First-principles data

Q: What does HSE06 on r²SCAN geometries give for an O atom (bonded to 1 In, 1 Ga and 2 Zn; 2.59 Å from the defect) at an O vacancy holding one H (charge +1; as H on metal; the missing O was bonded to 1 Ga and 3 Zn; nearest metals Ga at 1.7 Å, Zn at 2.1 Å, Zn at 2.1 Å, Zn at 2.3 Å and Ga at 3.0 Å) in amorphous In-Ga-Zn oxide (In:Ga:Zn = 1:3:2) (remark: such values missed their lab check; a learned potential made the glass)?
A: The ¹⁷O quadrupole coupling C_Q (eQV_zz/h) is -3.60 MHz.

Q: What does r²SCAN give for an O atom (bonded to 1 In and 2 Zn; 3.23 Å from the defect) at an O vacancy (charge +2; the missing O was bonded to 2 In and 1 Zn; nearest metals In at 1.9 Å, Zn at 2.0 Å, In at 2.2 Å, In at 3.0 Å and In at 3.2 Å) in amorphous In-Zn mixed oxide with a molar In-to-Zn ratio of 5:1 (remark: such values missed their lab check; a learned potential made the glass; the structure isn't a minimum in HSE06)?
A: The ¹⁷O quadrupole coupling C_Q (eQV_zz/h) is 4.83 MHz and the quadrupole asymmetry parameter η is 0.43.